bare Pnma-NiSi(010) (shortest cell edge along b), intact adsorbed CoCp(CO)2, coverage 0.89 per nm²; r2SCAN on r2SCAN+rVV10 geometries (remark: the thin slab distorts; the surface is metastable, as it has a lower form; partly dissociated, with a bond stretched by over 18%; a bond of the surface opens); Φ_(surface+adsorbate) 4.53 eV
gaseous AuS, name: gold monosulfide; r2SCAN-D4//ωB97X-D3(BJ) (remark: not checked against measurements); first vertical ionization energy 8.97 eV; adiabatic IE 8.95 eV; vertical EA 2.35 eV; EA_ad 2.35 eV; VDE of the anion 2.36 eV
the reaction SiCl3I* → SiCl3* + I* on Si-terminated TiSi(210) (axes b < c < a); harmonic transition-state theory on rev-vdW-DF2 (remark: this method missed its lab check on barriers); log10 of the forward rate coefficient in s⁻¹ at 200 °C 10.5; log10 of the forward rate coefficient in s⁻¹ at 300 °C 10.9; log10 of the forward rate coefficient in s⁻¹ at 400 °C 11.1; log10 of the backward rate constant in site⁻¹ s⁻¹ at 300 °C and unit coverages -4.5; log10 of the reactive sticking coefficient at 300 °C 0.0
monoclinic P21/c ZrO2 with 6.25% cation-site Ag doping and 4.69% of O sites vacant for charge compensation, stress-free, one quasi-random Zr30Ag2O61 cell; HSE06 (remark: not checked against measurements); smallest of the three pseudocubic lattice parameters 5.156 Å; pseudocubic lattice parameter b_pc, with a_pc ≤ b_pc ≤ c_pc 5.200 Å; longest pseudocubic lattice parameter 5.335 Å
gaseous CoMe(CO), name: carbonyl(methyl)cobalt; B2GP-PLYP-D3(BJ)//ωB97X-D3(BJ) (remark: not checked against measurements); first vertical ionization energy 8.89 eV; adiabatic IE 8.36 eV; vertical EA 0.34 eV
amorphous SiO2 surface bearing 4.1 OH groups per nm², reaction [C4H9O3P]H* + HfCp(NMe2)3 → [C4H9O3P]Hf(C5H5)(NMe2)2* + HNMe2 (HfCp(NMe2)3 = (cyclopentadienyl)tris(dimethylamido)hafnium) at a full inhibitor layer of butylphosphonic acid (bound by BuPO3H2 + OH* → PC4H10O3* + H2O; 3.4 per nm²), 1.45 nm² cell; rev-vdW-DF2//r2SCAN+rVV10 (remark: not checked against measurements; one patch of a glass that a learned potential made; the slab has a lower form; the top may be a constrained point on the way into the layer); E_TS − E(separated reactants) -0.20 eV
amorphous HfO2 with 6.7 OH per nm², dichlorobis(cyclopentadienyl)hafnium adsorbed on a full inhibitor layer of acetylacetone (enol) (bound by Hacac + OH* → C5H7O2* + H2O; 3.3 per nm²), 1.19 nm² cell; transition-state theory on HSE06-D3(BJ)//r2SCAN+rVV10 (remark: not checked against measurements; one patch of a glass that a learned potential made; with estimated vibrations); E_a(molecular desorption, 250 °C) in the Arrhenius rate law 0.70 eV; decadic logarithm of the molecular desorption rate constant in s⁻¹ at 150 °C 9.3; decadic logarithm of the molecular desorption rate constant in s⁻¹ at 250 °C 10.9; decadic logarithm of the molecular desorption rate constant in s⁻¹ at 350 °C 12.0
bare Ru(0001), surface Ru atom (bonded to 9 Ru, and to O of the adsorbate; level with the adsorbate-free surface's top heavy atom) beside intact adsorbed iPrOH, coverage 0.99 per nm²; r2SCAN+rVV10; length of the shortest ruthenium–ruthenium bond 2.60 Å; Ru-Ru bond length (max) 2.73 Å; substrate–adsorbate bond distance d(Ru–O) 2.24 Å
dimerized Si(100) slab (2×1 reconstruction, one terminal H per dimer atom), band of the bend of CH bonded to two C and Ru (the 5th highest in wavenumber of 6 such; 2 modes per cell) at the reacting site after the step Si-H* + RuCp2 → Si-Ru(C5H5)* + CpH, 1.2 nm² cell; r2SCAN+rVV10 (remark: the product may have lower forms); harmonic vibrational frequency (intensity-weighted average) 913 cm⁻¹
β-Si3N4(0001) with a mixed termination of 6.0 OH nm⁻² and 6.0 NH nm⁻², etch step (*N)2(*NH)SiF + HF(g) → (*N)(*NH)SiF2 + *NH (HF breaking the Si-N back bond (to *N)), 1.50 nm² cell; rev-vdW-DF2//r2SCAN+rVV10 (remark: r2SCAN+rVV10 missed its lab check on barriers; the saddle may be that of another motion; the surface is metastable, as it has a lower form); energy barrier from the adsorbed reactants to the transition state 1.19 eV; relative TS energy (separated reactants = 0) 0.70 eV; E_a,rev 0.39 eV
oxygen vacancy (V_O) in amorphous indium gallium zinc oxide with In:Ga:Zn = 2:1:2; r2SCAN (remark: a learned potential made the glass; probably too shallow; leaves out levels buried in the valence band; some of its traps are shallow in r2SCAN, and may ionise in a larger cell); standard deviation over sites of the occupied Kohn-Sham defect level, charge 0 0.28 eV
heavily gallium-doped 4H-SiC (P6_3mc) with 0.781% silicon-site substitution (3.8×10²⁰ cm⁻³), periodic array of neutral dopants, site beside 4 C (hexagonal), at the undoped r2SCAN lattice, site symmetry 3m, no spin-orbit coupling; TASK on r2SCAN geometries (remark: the same calculation in HSE06 missed its lab check; another form is close in energy, and other methods may prefer it; the mass is rough, as the band is strongly mixed); m*_h,opt 1.17 m_e; bare free-carrier plasmon energy 0.669 eV
the gas-phase oxidative addition Ru(cod)(CO)2 + NH3 → RuH(NH2)(cod)(CO)2, cod: 1,5-cyclooctadiene; r2SCAN-D4//ωB97X-D3(BJ) (remark: the same calculation in ωB97M-V missed its lab check on activation energies); Δ‡H at 298 K (singlet PES, referenced to separated reactants) 79.4 kJ/mol
Sn-doped t-Hf0.5Zr0.5O2 (P42/nmc, 6.25% Sn on cation sites), clamped to the polar phase's (001) plane at 0% biaxial strain, in its own lowest orientation, one quasi-random Hf15Zr15Sn2O64 cell; r2SCAN+rVV10; volume/cation 33.56 Å3; σ_in-plane, mean (+ tensile, − compressive) -0.2 GPa
step [In(OH)3(NH2)]⁻ + H2O → [In(OH)4]⁻ + NH3 in aqueous medium, undissociated molecules at 1 mol/L in pure water, no explicit solvent; ωB97M-V/SMD//B3LYP-D4 (remark: checked against only a few measurements); free-energy change ΔG from reactants to products at 25 °C -46.3 kJ/mol; ΔE_rxn (electronic) -36.2 kJ/mol
adsorbate-free TiN(100), ordered monolayer of the thiol C2H6S (R-SH → RS* + ½ H2, R = ethyl), 4.48 molecules per nm², 2 per cell; r2SCAN+rVV10 on rev-vdW-DF2 geometries (remark: this kind of calculation missed its lab check; such changes were mostly too negative); Φ_coated − Φ_uncoated 1.11 eV